1. AuAl2 (Fm-3m), In on Au's site, rich limits set by the pure elements or spontaneous vacancies, ignoring other compounds: PBEsol on r²SCAN geometries (remark: not checked against measurements) solution energy (Au-rich, In from bulk In) 2.26 eV, solution energy (Al-rich, In from bulk In) 0.90 eV